Q: What does LAK with a full core hole on r2SCAN geometries give for an O atom (of a hydroxyl; neighbours Ga at 1.85 Å (which has 4 O), Ga at 1.94 Å (5 O); H at 1.008 Å; 1.01 Å from the defect) at interstitial H (charge +1; as a hydroxyl; nearest metals Ga at 2.2 Å, Ga at 2.3 Å, Ga at 2.6 Å, Ga at 2.9 Å and Ga at 2.9 Å) in Ga$_{2}$O$_{3}$ in the amorphous phase (spectrum broadened by 1 eV, photon energies calibrated using the experimental ZnO peak) (remark: not checked against measurements; a learned potential made the glass; includes a lasting rearrangement of the glass)?
A: The absorption cross-section at the only O K-edge peak is 1.36 Mb.

Task: estimate the r2SCAN with half a core hole result for an O atom (neighbours Ga at 1.88 Å (which has 4 O), Zn at 2.04 Å (4 O), Zn at 2.04 Å (5 O), In at 2.14 Å (5 O)) in amorphous InGaZnO4 (defect-free, quenched sample 6, 1 eV broadening, energy scale calibrated to ZnO's measured peak) (remark: not checked against measurements; a learned potential made the glass).
Answer: O K-edge XANES peak height (absolute cross section, peak 1 of 5) 1.09 Mb, O K-edge XAS peak cross-section (peak 2 of 5) 1.11 Mb, oxygen K-edge X-ray absorption cross section at peak 3 of 5 1.09 Mb, O K-edge absorption cross section at the 4th of 5 peaks 1.06 Mb and O K-edge absorption cross section at the 5th of 5 peaks 0.47 Mb

Q: What does LAK with a full core hole on r2SCAN geometries give for an O atom (neighbours Zn at 1.90 Å (which has 4 O), Zn at 1.90 Å (4 O), In at 2.10 Å (5 O)) in a-InGaZnO (In:Ga:Zn = 1:1:4) (defect-free, melt-quenched sample 1, broadened by 1 eV, energy scale aligned to the experimental peak of ZnO) (remark: not checked against measurements; a learned potential made the glass)?
A: The O K-edge XANES peak height (absolute cross section, peak 1 of 3) is 0.88 Mb, the O K-edge XAS peak cross-section (peak 2 of 3) is 0.74 Mb and the oxygen K-edge X-ray absorption cross section at peak 3 of 3 is 0.46 Mb.

Task: estimate the LAK with a full core hole on r2SCAN geometries result for an O atom (of a hydroxyl; neighbours Zn at 2.12 Å (which has 4 O), In at 2.22 Å (6 O), In at 2.23 Å (5 O); H at 0.975 Å; 0.97 Å from the defect) at interstitial H (charge +1; as a hydroxyl; nearest metals In at 2.5 Å, Zn at 2.6 Å, In at 2.8 Å, In at 2.8 Å and Zn at 2.8 Å) in a-InGaZnO (In:Ga:Zn = 3:1:1) (spectrum broadened by 1 eV, photon energies calibrated using the experimental ZnO peak) (remark: not checked against measurements; a learned potential made the glass; includes a lasting rearrangement of the glass).
Answer: O K-edge XANES peak height (absolute cross section, peak 1 of 3) 1.29 Mb, O K-edge XAS peak cross-section (peak 2 of 3) 0.79 Mb and oxygen K-edge X-ray absorption cross section at peak 3 of 3 0.85 Mb

Q: What does r2SCAN with half a core hole give for an O atom (neighbours Zn at 1.97 Å (which has 4 O), In at 2.17 Å (5 O), In at 2.25 Å (6 O), In at 2.33 Å (6 O)) in a-InGaZnO (In:Ga:Zn = 4:1:1) (defect-free, melt-quenched sample 1, broadened by 1 eV, energy scale aligned to the experimental peak of ZnO) (remark: not checked against measurements; a learned potential made the glass)?
A: The O K-edge XANES peak height (absolute cross section, peak 1 of 3) is 1.14 Mb, the O K-edge XAS peak cross-section (peak 2 of 3) is 1.01 Mb and the oxygen K-edge X-ray absorption cross section at peak 3 of 3 is 0.48 Mb.

Q: What does LAK with a full core hole on r2SCAN geometries give for an O atom (of a hydroxyl; neighbours Zn at 2.08 Å (which has 4 O), Zn at 2.08 Å (4 O), Zn at 2.23 Å (4 O); H at 0.971 Å; 0.97 Å from the defect) at interstitial H (charge +1; as a hydroxyl; nearest metals Zn at 2.5 Å, Zn at 2.6 Å, Zn at 2.6 Å, Zn at 2.7 Å and Zn at 2.7 Å) in a-In-Zn-O (cation ratio In:Zn = 1:1) (spectrum broadened by 1 eV, photon energies calibrated using the experimental ZnO peak) (remark: not checked against measurements; a learned potential made the glass; the structure isn't a minimum in HSE06; includes a lasting rearrangement of the glass)?
A: The O K-edge XANES peak height (absolute cross section, peak 1 of 2) is 1.81 Mb and the O K-edge XAS peak cross-section (peak 2 of 2) is 0.55 Mb.

Task: estimate the r2SCAN with half a core hole result for an O atom (neighbours Ga at 1.83 Å (which has 4 O), Ga at 1.85 Å (4 O), In at 2.32 Å (6 O)) in a-InGaZnO (In:Ga:Zn = 1:2:1) (defect-free, melt-quenched sample 4, broadened by 1 eV, energy scale aligned to the experimental peak of ZnO) (remark: not checked against measurements; a learned potential made the glass).
Answer: O K-edge XANES peak height (absolute cross section, peak 1 of 2) 1.36 Mb and O K-edge XAS peak cross-section (peak 2 of 2) 0.62 Mb

Q: What does LAK with a full core hole on r2SCAN geometries give for an O atom (neighbours In at 2.08 Å (which has 4 O), In at 2.09 Å (5 O), In at 2.63 Å (6 O); 3.28 Å from the defect) at an O vacancy (charge 0; the missing O was bonded to 3 In and 1 Ga; nearest metals In at 1.9 Å, In at 2.2 Å, In at 2.5 Å, Ga at 3.1 Å and Ga at 3.5 Å) in amorphous In-Ga oxide (In:Ga = 3:1) (1 eV broadening, energy scale calibrated to ZnO's measured peak) (remark: not checked against measurements; a learned potential made the glass; it may ionize in a larger cell; includes a lasting rearrangement of the glass)?
A: The O K-edge XANES peak height (absolute cross section, peak 1 of 3) is 0.65 Mb, the O K-edge XAS peak cross-section (peak 2 of 3) is 0.70 Mb and the oxygen K-edge X-ray absorption cross section at peak 3 of 3 is 0.32 Mb.

Task: estimate the r2SCAN with half a core hole result for an O atom (neighbours Ga at 1.92 Å (which has 4 O), Zn at 2.16 Å (4 O), In at 2.20 Å (5 O), In at 2.25 Å (5 O)) in a-InGaZnO (In:Ga:Zn = 5:1:6) (defect-free, melt-quenched sample 2, broadened by 1 eV, energy scale aligned to the experimental peak of ZnO) (remark: not checked against measurements; a learned potential made the glass).
Answer: O K-edge XANES peak height (absolute cross section, peak 1 of 2) 1.18 Mb and O K-edge XAS peak cross-section (peak 2 of 2) 1.14 Mb

Q: What does r2SCAN with half a core hole give for an O atom (neighbours Zn at 1.89 Å (which has 4 O), Zn at 1.90 Å (4 O), Zn at 1.93 Å (4 O)) in a-In-Zn-O (cation ratio In:Zn = 1:3) (defect-free, melt-quenched sample 3, broadened by 1 eV, energy scale aligned to the experimental peak of ZnO) (remark: not checked against measurements; a learned potential made the glass)?
A: The O K-edge XANES peak height (absolute cross section, peak 1 of 3) is 1.20 Mb, the O K-edge XAS peak cross-section (peak 2 of 3) is 0.57 Mb and the oxygen K-edge X-ray absorption cross section at peak 3 of 3 is 0.48 Mb.

Task: estimate the LAK with a full core hole on r2SCAN geometries result for an O atom (neighbours In at 2.10 Å (which has 6 O), In at 2.19 Å (6 O), In at 2.26 Å (6 O), In at 2.37 Å (6 O)) in a-InGaZnO (In:Ga:Zn = 10:1:1) (defect-free, melt-quenched sample 1, broadened by 1 eV, energy scale aligned to the experimental peak of ZnO) (remark: not checked against measurements; a learned potential made the glass).
Answer: O K-edge XANES peak height (absolute cross section, peak 1 of 2) 0.98 Mb and O K-edge XAS peak cross-section (peak 2 of 2) 0.84 Mb

Q: What does LAK with a full core hole on r2SCAN geometries give for an O atom (neighbours Ga at 1.87 Å (which has 4 O), In at 2.15 Å (6 O), In at 2.19 Å (6 O); 3.26 Å from the defect) at an O vacancy (charge +2; the missing O was bonded to 1 In and 2 Ga; nearest metals Ga at 1.8 Å, In at 2.3 Å, Ga at 2.7 Å, Ga at 2.8 Å and In at 3.2 Å) in a-In-Ga-O (cation ratio In:Ga = 1:1) (spectrum broadened by 1 eV, photon energies calibrated using the experimental ZnO peak) (remark: not checked against measurements; a learned potential made the glass; includes a lasting rearrangement of the glass)?
A: The O K-edge XANES peak height (absolute cross section, peak 1 of 3) is 0.86 Mb, the O K-edge XAS peak cross-section (peak 2 of 3) is 0.83 Mb and the oxygen K-edge X-ray absorption cross section at peak 3 of 3 is 0.44 Mb.

Q: What does r2SCAN with half a core hole give for an O atom (neighbours Zn at 1.92 Å (which has 5 O), Ga at 2.06 Å (6 O), Zn at 2.08 Å (4 O), In at 2.12 Å (6 O)) in amorphous In-Ga-Zn oxide (In:Ga:Zn = 1:1:2) (defect-free, quenched sample 2, 1 eV broadening, energy scale calibrated to ZnO's measured peak) (remark: not checked against measurements; a learned potential made the glass)?
A: The O K-edge XANES peak height (absolute cross section, peak 1 of 3) is 1.11 Mb, the O K-edge XAS peak cross-section (peak 2 of 3) is 1.02 Mb and the oxygen K-edge X-ray absorption cross section at peak 3 of 3 is 0.50 Mb.

Task: estimate the r2SCAN with a full core hole result for an O atom (neighbours Ga at 1.83 Å (which has 4 O), Ga at 1.86 Å (5 O), Zn at 2.11 Å (5 O); 3.39 Å from the defect) at an O vacancy (charge 0; the missing O was bonded to 2 In and 2 Zn; nearest metals In at 2.0 Å, In at 2.2 Å, Zn at 2.6 Å, Zn at 3.1 Å and In at 3.7 Å) in a-InGaZnO (In:Ga:Zn = 2:1:2) (spectrum broadened by 1 eV, photon energies calibrated using the experimental ZnO peak) (remark: not checked against measurements; a learned potential made the glass; it may ionize in a larger cell).
Answer: O K-edge XANES peak height (absolute cross section, peak 1 of 2) 1.10 Mb and O K-edge XAS peak cross-section (peak 2 of 2) 0.97 Mb

Q: What does r2SCAN with a full core hole give for an O atom (of a hydroxyl; neighbours Zn at 2.09 Å (which has 5 O), In at 2.18 Å (6 O), In at 2.34 Å (6 O); H at 0.994 Å; 0.99 Å from the defect) at interstitial H (charge +1; as a hydroxyl; nearest metals Zn at 2.3 Å, In at 2.6 Å, In at 2.6 Å, Zn at 2.6 Å and In at 3.0 Å) in a-InGaZnO (In:Ga:Zn = 4:2:3) (spectrum broadened by 1 eV, photon energies calibrated using the experimental ZnO peak) (remark: not checked against measurements; a learned potential made the glass; the structure isn't a minimum in HSE06; includes a lasting rearrangement of the glass)?
A: The O K-edge XANES peak height (absolute cross section, peak 1 of 2) is 1.02 Mb and the O K-edge XAS peak cross-section (peak 2 of 2) is 1.16 Mb.

Q: What does LAK with a full core hole on r2SCAN geometries give for an O atom (neighbours Zn at 1.93 Å (which has 4 O), In at 2.09 Å (4 O), In at 2.29 Å (5 O), Zn at 2.42 Å (5 O); 2.71 Å from the defect) at an O vacancy (charge +2; the missing O was bonded to 2 In and 1 Ga; nearest metals In at 2.2 Å, Ga at 2.7 Å, Zn at 2.7 Å, In at 2.7 Å and Zn at 3.0 Å) in a-InGaZnO (In:Ga:Zn = 2:1:1) (spectrum broadened by 1 eV, photon energies calibrated using the experimental ZnO peak) (remark: not checked against measurements; a learned potential made the glass)?
A: The O K-edge absorption cross section at the 7th of 7 peaks is 0.47 Mb.

Q: What does r2SCAN with half a core hole give for an O atom (neighbours Ga at 1.79 Å (which has 4 O), Zn at 1.89 Å (4 O), Zn at 1.97 Å (5 O)) in a-InGaZnO (In:Ga:Zn = 1:3:6) (defect-free, melt-quenched sample 2, broadened by 1 eV, energy scale aligned to the experimental peak of ZnO) (remark: not checked against measurements; a learned potential made the glass)?
A: The O K-edge XANES peak height (absolute cross section, peak 1 of 2) is 1.43 Mb and the O K-edge XAS peak cross-section (peak 2 of 2) is 0.58 Mb.

Task: estimate the r2SCAN with half a core hole result for an O atom (neighbours In at 2.07 Å (which has 5 O), In at 2.08 Å (6 O), In at 2.09 Å (5 O)) in In$_{2}$O$_{3}$ in the amorphous phase (defect-free, melt-quenched sample 2, broadened by 1 eV, energy scale aligned to the experimental peak of ZnO) (remark: not checked against measurements; a learned potential made the glass).
Answer: O K-edge XANES peak height (absolute cross section, peak 1 of 2) 0.97 Mb and O K-edge XAS peak cross-section (peak 2 of 2) 1.10 Mb

Q: What does r2SCAN with half a core hole give for an O atom (neighbours Zn at 1.97 Å (which has 4 O), In at 2.13 Å (5 O), In at 2.22 Å (4 O), In at 2.35 Å (6 O); 2.66 Å from the defect) at an O vacancy (charge 0; the missing O was bonded to 3 In and 1 Ga; nearest metals In at 2.0 Å, In at 2.1 Å, In at 2.3 Å, Ga at 2.6 Å and In at 3.5 Å) in a-InGaZnO (In:Ga:Zn = 5:1:3) (spectrum broadened by 1 eV, photon energies calibrated using the experimental ZnO peak) (remark: not checked against measurements; a learned potential made the glass; it may ionize in a larger cell)?
A: The O K-edge XANES peak height (absolute cross section, peak 1 of 3) is 0.93 Mb, the O K-edge XAS peak cross-section (peak 2 of 3) is 1.05 Mb and the oxygen K-edge X-ray absorption cross section at peak 3 of 3 is 0.83 Mb.